Computed values

1. rhombohedral ordered Hf0.25Zr0.75S2 (space group R-3m): LDA (remark: doubtful: it includes the strain energy of another functional's geometry) mixing energy relative to HfS2 and ZrS2 in the R-3m structure 0.558 meV/atom